Calculations on the gas-phase reaction WF6 + Si(NH2)4 → W(NHSi(NH2)3)F5 + HF (second reactant: a molecular model of an amino group; surface modeled: silicon nitride) with r2SCAN-D4//ωB97X-D3(BJ) (remark: not checked against measurements; another of the model's groups binds in the highest saddle, which may lie too low) yield an enthalpy barrier at 298 K with respect to the free reactants on the singlet potential energy surface of 52.5 kJ/mol.

With PBE0-D3(BJ), we obtain for the gas-phase reaction Rh(iPr-amd)(cod) + H2 → RhH(cod) + HiPr-amd (cod: 1,5-cyclooctadiene, iPr-amd: N,N'-diisopropylacetamidinato) (remark: not checked against measurements; the saddle lies below the separated products; oxidative addition wasn't searched) an enthalpy of activation at 298 K (one step, relative to separated reactants) of 62.0 kJ/mol and an activation entropy ΔS‡ at 298 K and 1 bar, elementary step, referenced to the isolated reactants of -127 J/(mol K).

With PW6B95-D3(BJ)//ωB97X-D3(BJ), we obtain for the gas-phase reaction Ir(CH2CHCH2)(CO)3 + CH3OH → Ir(CH3O)(CO)3 + CH3CHCH2 (remark: the same calculation in ωB97M-V missed its lab check on activation energies) an enthalpy barrier at 298 K with respect to the free reactants on the singlet potential energy surface of 79.4 kJ/mol.

With ωB97M(2)//PBE0-D3(BJ), we obtain for the gas-phase reaction AlMe2(NEt2) → AlHMe2 + EtN=CHMe (remark: not checked against measurements; the saddle lies below the separated products) a one-step enthalpy of the transition state relative to the reactants at 298 K of 144.7 kJ/mol.